Calculated properties

CaPdPtIn2 (P4/nmm) by DFT (r2SCAN) => 4d-projected electron count per Pd site in the occupied bands 9.4, E_F-referenced center of mass of the occupied Pd 4d partial DOS -3.03 eV, 5d-projected electron count per Pt site in the occupied bands 9.2, E_F-referenced center of mass of the occupied Pt 5d partial DOS -3.26 eV, 5s-projected electron count per In site in the occupied bands 1.3, E_F-referenced center of mass of the occupied In 5s partial DOS -5.87 eV
tetragonal La₂TiPdAs₂O₂ (P4̄m2, #115) by DFT (r2SCAN) => 2p-projected electron count per O site in the occupied bands 4.7, occupied O 2p band centre relative to the VBM -4.13 eV
monoclinic Sr₃YbI₈ (Cm, #8) by r²SCAN+rVV10 => 5d-projected electron count per Yb site in the occupied bands 1.5, 4f-projected electron count per Yb site in the occupied bands 14, occupied Yb 4f band centre relative to the VBM -0.01 eV, 5p-projected electron count per I site in the occupied bands 5.6, occupied I 5p band centre relative to the VBM -4.25 eV
B2 MnNi by DFT (r2SCAN) => 3d-projected electron count per Mn site in the occupied bands 5.6, E_F-referenced center of mass of the occupied Mn 3d partial DOS -3.09 eV, 3d-projected electron count per Ni site in the occupied bands 8.8, E_F-referenced center of mass of the occupied Ni 3d partial DOS -2.93 eV
GdSi2 (P6/mmm) by DFT (r2SCAN) => 5d-projected electron count per Gd site in the occupied bands 2.4, E_F-referenced center of mass of the occupied Gd 5d partial DOS -2.97 eV, 4f-projected electron count per Gd site in the occupied bands 7.1, E_F-referenced center of mass of the occupied Gd 4f partial DOS -5.31 eV, 3p-projected electron count per Si site in the occupied bands 2.8, E_F-referenced center of mass of the occupied Si 3p partial DOS -4.34 eV
Cu15Ga4Si (P4/mmm) by DFT (r2SCAN) => 3d-projected electron count per Cu site in the occupied bands 9.7, E_F-referenced center of mass of the occupied Cu 3d partial DOS -3.49 eV, 4s-projected electron count per Ga site in the occupied bands 1.3, E_F-referenced center of mass of the occupied Ga 4s partial DOS -7.26 eV, 4p-projected electron count per Ga site in the occupied bands 2.8, E_F-referenced center of mass of the occupied Ga 4p partial DOS -4.16 eV
orthorhombic TbPdGa₂ (Cmcm, #63) by DFT (r2SCAN) => 4p-projected electron count per Ga site in the occupied bands 2.2, E_F-referenced center of mass of the occupied Ga 4p partial DOS -2.82 eV
orthorhombic Yb₂CuGe₆ (Amm2, #38) by DFT (r2SCAN) => 4s-projected electron count per Ge site in the occupied bands 1.3, E_F-referenced center of mass of the occupied Ge 4s partial DOS -8.51 eV, 4p-projected electron count per Ge site in the occupied bands 2.7, E_F-referenced center of mass of the occupied Ge 4p partial DOS -3.24 eV